crystal & case & method & remark & standard Gibbs free energy change at 25 °C [kJ mol⁻¹] \\
\hline
the aqueous conversion of [Hf(H2PO4)2(H2O)6]²⁺ (dodecahedral, singlet, ligand bound by 2 phosphoryl O, protonated at phosphoryl O ×4) to [Hf(H2PO4)2(H2O)5]²⁺ (square antiprismatic, singlet, ligand bound by 3 phosphoryl O, protonated at phosphoryl O ×4) & balanced by liquid water; ligand, in any protonation state: phosphate & r²SCAN-D4/SMD//B3LYP-D4 with no outer waters & not checked against measurements & 2.8 \\
the aqueous conversion of [TaO(C2O4)(OH)3]²⁻ (distorted octahedral, singlet, ligand bound by 2 carboxyl O) to [Ta(C2O4)(OH)5]²⁻ (pentagonal bipyramidal, singlet, ligand bound by 2 carboxyl O) & balanced by liquid water; ligand, in any protonation state: oxalate & PBE0-D3(BJ)/SMD//B3LYP-D4 with no outer waters & not checked against measurements & 31.8 \\
aqueous conversion of [MoO(C2H4NO2)(OH)2(H2O)] (distorted octahedral, doublet, ligand bound by 1 amine N and 1 carboxyl O) to [MoO(C2H4NO2)(OH)2] (square pyramidal, doublet, ligand bound by 1 amine N and 1 carboxyl O) & balanced by liquid water; ligand, in any protonation state: glycinate & ωB97M-V/SMD//B3LYP-D4 with no outer waters & not checked against measurements & -13.3 \\
aqueous conversion of [TiO(C3H3O4)(H2O)3]⁺ (octahedral, singlet, ligand bound by 2 carboxyl O, protonated at carboxyl O) to [Ti(C3H3O4)(OH)2(H2O)3]⁺ (octahedral, singlet, ligand bound by 1 carboxyl O, protonated at carboxyl O) & balanced by liquid water; ligand, in any protonation state: malonate & ωB97M-V/SMD//B3LYP-D4 with 12 explicit outer waters and a learned potential's vibrations & not checked against measurements; unsure by about 10 kJ/mol & 7.0 \\
aqueous conversion of [WCl2(OH)4]²⁻ (octahedral, triplet) to [WOCl2(OH)2]²⁻ (trigonal bipyramidal, singlet) & stoichiometry completed with H₂O(l) & PBE0-D3(BJ)/SMD//B3LYP-D4 with no outer waters & not checked against measurements & 45.1 \\